Simulation summary

| Crystal | Case | Functional | Remark | Result |
|---|---|---|---|---|
| Pca2_1 HfO2 (100) slab in vacuum (6 cation layers) | polar axis c, 1×2 cell, bare, doped with 1 N for O and 1 F for O per 51 Å² cell, dopants in the second cation layer | PBEsol on r2SCAN+rVV10 geometries | not checked against measurements; the doped film is only metastable | N incorporation energy from HF and NH3 with H2O formed 1.771 eV per N; change in vacuum-level discontinuity on dopant incorporation (surface near the dopants minus remote surface) -0.38 eV |
| slab model of the monoclinic Hf0.5Zr0.5O2 (111) surface (P21/c, free-standing, 6 cation layers) | Hf and Zr in alternate planes, bare, doped with 2 N for O and 1 O vacancy per 49 Å² cell, dopants in the outermost cation layer | LDA on r2SCAN+rVV10 geometries | not checked against measurements | ΔE_sol (reactant NH3, product H2O) 2.601 eV per N; change in vacuum-level discontinuity on dopant incorporation (surface near the dopants minus remote surface) -0.71 eV |
| slab model of the monoclinic ZrO2 (-111) surface (P21/c, free-standing, 6 cation layers) | with 2 H2O taken up on each face, doped with 2 N for O and 1 O vacancy per 44 Å² cell, dopants in the middle layers | r2SCAN+rVV10 | not checked against measurements | ΔE_sol (reactant NH3, product H2O) 3.246 eV per N |